First-principles data

the reaction MoHO2Br* + H* → MoO2Br* + H2* on Mo(110) by rev-vdW-DF2 => breaking Mo-H bond distance at the TS 3.01 Å, H–H separation in the transition state for the incipient bond 0.97 Å, magnitude of the TS imaginary frequency with the slab atoms held fixed 355 cm-1, transition-state net Bader charge of the adsorbate -2.22 e, ΔE_ZPE‡ for the forward reaction -0.06 eV